DFT results

HISS gives V_O near the Al2O3/In0.5Ga0.5As(110) interface (4.2 Å into the amorphous Al2O3 from interface 2, the lower (110) face of In0.5Ga0.5As against Al2O3, at a site bonded to 3 Al) (remark: one site in one model; includes a wider rearrangement of the stack; a lower structure may be missing; the same calculation in HSE06 missed its lab check) a thermodynamic charge-state transition energy (+2/0) from the valence band top of In0.5Ga0.5As of 0.80 eV. HISS predicts that P vacancy near the interface of coherently strained In0.5Ga0.5As on InP(001) (interface 1, 8.2 Å into InP, 4×In coordination) (remark: one site in one model; one charge is only metastable; the same calculation in HSE06 missed its lab check) has a thermodynamic charge-state transition energy (+1/0) from the valence band top of In0.5Ga0.5As of 0.90 eV.